compound & symmetry & system & method & remark & static k value & measured \\
\hline
trigonal potassium magnesium rhodium chloride KMgRhCl6 & P312, No. 149 & - & DFT (PBEsol) & - & 5.6 & - \\
orthorhombic BiO3Sb & Pna21, No. 33 & - & DFT (PBEsol) & - & 30.7 & - \\
rhombohedral potassium calcium indium chloride KCa2InCl6 & R3, No. 146 & - & DFT (PBEsol) & - & 10.4 & - \\
tetragonal LiNaRaSe4Sn & I-4, No. 82 & - & DFT (PBEsol) & - & 10.8 & - \\
monoclinic strontium zinc gallium oxide SrZnGa2O5 & C2, No. 5 & - & DFT (PBEsol) & - & 17.4 & - \\
rhombohedral yttrium lutetium aluminum oxide Y2LuAlO6 & R-3, No. 148 & (10-10) biaxial strain, ε = -2% & r2SCAN meta-GGA & - & 19.6 & - \\
dolomite-type C2CdMgO6 & R-3, No. 148 & - & DFT (PBEsol) & - & 8.2 & - \\
KAuO2 & C2/m & - & DFT (PBEsol) & - & 7.3 & - \\
zinc selenide ZnSe & - & uniaxially strained by -3% along [001] & r2SCAN meta-GGA & - & 9.4 & unstrained ZnSe (F-43m): static permittivity = 9.1 (unclamped) \\
CaN6 & P21/m & - & DFT (PBEsol) & - & 8.8 & - \\
rhombohedral sodium niobium sulfide NaNbS3 & R-3, No. 148 & - & DFT (PBEsol) & - & 19.0 & - \\
In2Te5 & I4/m & -4.5% biaxial strain in the (001) plane & DFT (PBEsol) & doubtful & 30.6 & - \\
orthorhombic bismuth fluoride BiF3 & Cmcm, No. 63 & - & DFT (PBEsol) & - & 56.8 & - \\
rhombohedral cesium mercury phosphide Cs4HgP2 & R-3m, No. 166 & - & GAM & doubtful & 9.6 & - \\
cubic AsF6NaRb2 & Fm-3m, No. 225 & - & DFT (PBEsol) & - & 9.8 & - \\
rhombohedral potassium silver fluoride KAgF6 & R-3m, No. 166 & external pressure of 4.5 GPa & DFT-LDA & - & 5.3 & - \\
rhombohedral zinc molybdenum oxide Zn3MoO6 & R3, No. 146 & (0001) biaxial strain, ε = +2% & r2SCAN+D3(BJ)-ATM & - & 27.1 & - \\
rhombohedral magnesium yttrium niobium oxide Mg2YNbO6 & R3, No. 146 & at the lattice parameters of Mg2ScNbO6 & DFT (PBEsol) & - & 15.8 & - \\
Ga4B2N4AsP & Cm & - & DFT (PBEsol) & doubtful & 12.4 & - \\
orthorhombic mercury phosphide HgP2 & Pna21, No. 33 & uniaxially strained by +0.75% along [001] & DFT (PBEsol) & - & 16.0 & - \\
Cs2PdTe2 & Immm & - & r2SCAN+D3(BJ)-ATM & - & 9.4 & - \\
tetragonal zirconium platinum antimonide Zr3Pt4Sb4 & I-42m, No. 121 & - & DFT (PBEsol) & - & 19.9 & - \\
AlO3Y perovskite & - & (001) biaxial strain, ε = -0.8% & DFT (PBEsol) & - & 16.9 & unstrained AlO3Y (Pnma): static permittivity = 16 (298 K) \\
NaRhS2 & P-3m1 & -1% uniaxial strain along [11-20] & DFT (PBEsol) & doubtful & 13.9 & - \\